{"formula": "Mo2N", "sg": "I41/amd", "case": "interstitial Mn", "xc": "DFT-r2SCAN", "Bader charge on Mn [e]": -0.20, "local magnetic moment on Mn [μ_B]": 0.0, "relaxation volume [Å³]": 15.0, "minimum Mn-N distance [Å]": 2.03, "minimum Mn-Mo distance [Å]": 2.13}
{"formula": "rutile TiO2", "sg": "P42/mnm", "case": "Ga on Ti's site, charge +1, spin 1, about Cs symmetry, nucleus: O with 3 Ti at 1.93 to 2.00 Å, 2.75 Å from the atom with the most spin, mean of 4 alike", "xc": "PBEsol on HSE06 geometries", "¹⁷O hyperfine coupling (Axx + Ayy + Azz)/3 [MHz]": -1.16, "anisotropic part b of the ¹⁷O hyperfine interaction (A∥ = a_iso + 2b) [MHz]": -2.80, "e²qQ/h for ¹⁷O [MHz]": 0.90, "site spin magnetisation (Voronoi-cell integration) [electrons]": 0.035}
{"formula": "indium zinc oxide (amorphous, 1 In per 1 Zn)", "case": "O atom (neighbours Zn at 1.95 Å (which has 4 O), Zn at 1.97 Å (4 O), In at 2.10 Å (6 O), In at 2.38 Å (6 O); 2.36 Å from the defect) at interstitial H (charge 0; as H on metal; nearest metals Zn at 1.7 Å, Zn at 1.8 Å, In at 3.0 Å, In at 3.1 Å and Zn at 3.2 Å)", "xc": "DFT-r2SCAN", "remark": "a learned potential made the glass; the structure isn't a minimum in HSE06; this form is never the stable one in HSE06", "¹⁷O isotropic hyperfine coupling constant [MHz]": -36.0, "¹⁷O hyperfine principal value (smallest in magnitude) [MHz]": -13.0, "¹⁷O hyperfine coupling Ayy (intermediate-magnitude principal value) [MHz]": -13.1, "¹⁷O HFC tensor principal value of greatest magnitude [MHz]": -81.9}
{"formula": "low-density non-crystalline InGaZnO4 (mass density 4.75 g/cm³)", "case": "O atom (bonded to 2 In and 1 Ga; 3.24 Å from the defect) at an O vacancy (charge 0; the missing O was bonded to 2 In and 1 Zn; nearest metals In at 2.1 Å, In at 2.2 Å, Zn at 2.5 Å, Zn at 2.8 Å and Zn at 3.6 Å)", "xc": "LAK on r2SCAN geometries", "remark": "such values missed their lab check; a learned potential made the glass", "¹⁷O C_Q [MHz]": 5.57}
{"formula": "diamond cubic silicon", "sg": "#227", "case": "Y on a lattice site, lowest-energy configuration for each charge state", "xc": "DFT-r2SCAN", "E(1+/0) - E_VBM [eV]": 0.14, "d(ET − EV)/dp, +1/0 level [meV/GPa]": 0, "pressure coefficient of the (+1/0) transition level relative to the conduction band, as depth below the CBM [meV/GPa]": -17}
{"formula": "the reaction NbCp(CO)4* → Nb(cyclo[CCHCHCHCH])(CO)4* + H* on Si-terminated NbSi2(10-12)", "xc": "RPBE//rev-vdW-DF2", "remark": "this method puts whole depositions too far uphill; the surface itself rearranges", "reaction energy relative to isolated adsorbed species, without coadsorbate interactions [eV]": 0.15}
{"formula": "tricarbonyl(2,3-dimethylbutadiene)ruthenium adsorbed on diamond(100)-(2×1), with one H on each dimer atom", "case": "not dissociated, surface concentration 0.99E14 cm-2", "xc": "r2SCAN+rVV10", "d_min(H_ads···H_surf), nonbonded [Å]": 2.03}
{"formula": "4-atom ruthenium nucleus on the clean MgO(100) surface", "case": "lowest-lying isomer found, unreacted with the support", "xc": "rev-vdW-DF2", "remark": "the same calculation in r2SCAN+rVV10 missed its lab check", "average adatom–adatom binding energy per atom of the cluster, isolated-adatom reference (positive = attractive) [eV]": 2.43, "detachment energy of one atom to an isolated adatom [eV]": 3.72, "formation energy per metal atom (reference: bulk metal) [eV]": 3.29, "cluster binding energy per atom with respect to atoms in vacuum (> 0 if bound) [eV]": 3.87, "ΔE of fission into supported clusters of size 2 and 2 [eV]": 3.99}
{"formula": "F-adatom defect on free-standing monolayer GeS in the puckered phase", "xc": "DFT-HSE06", "remark": "not checked against measurements", "binding energy of the free neutral atom to the sheet (positive if bound) [eV]": 2.94}
{"formula": "Ir(CH3CH(CH2)CH3)(CO)3* + H* → Ir(CO)3* + CH3CH(CH3)CH3* on the Al/Ir-terminated IrAl(110) surface", "xc": "harmonic transition-state theory on optB88-vdW//rev-vdW-DF2", "remark": "the same calculation in rev-vdW-DF2 missed its lab check on barriers", "log10 of the forward rate constant in site⁻¹ s⁻¹ at 200 °C and unit coverages": 1.1, "log10 of the forward rate constant in site⁻¹ s⁻¹ at 300 °C and unit coverages": 3.1, "log10 of the forward rate constant in site⁻¹ s⁻¹ at 400 °C and unit coverages": 4.6, "log10(k_rev/s⁻¹) at 300 °C, per site at unit coverages": 0.6}
{"formula": "gaseous SeH(OtBu)", "xc": "PBE0-D3(BJ)", "Se-L bond length (L bound through H) [Å]": 1.476, "Se-L bond length (L bound through O) [Å]": 1.793, "partial charge on the central Se from IAO population analysis [e]": 0.26, "atoms-in-molecules (AIM) charge of the central Se atom [e]": 0.58}
{"formula": "amorphous Al2O3 with a surface fluorine density of 7.2 nm⁻²", "case": "surface Al atom (bonded to F and 3 O; 1.6 Å below the adsorbate-free surface's top heavy atom) beside intact adsorbed HCl, adsorption density 0.90 nm⁻²", "xc": "HSE06 ΔSCF on r2SCAN+rVV10 geometries", "remark": "its lab check passed, but had no case like this; one small patch, and a learned potential made the glass; the surface is metastable, as it has a lower form; its calibration, in a metal, may not carry over; a bond of the surface opens", "BE(Al 2p3/2) relative to E_vac of the surface prior to adsorption (single-line experimental calibration) [eV]": 81.05}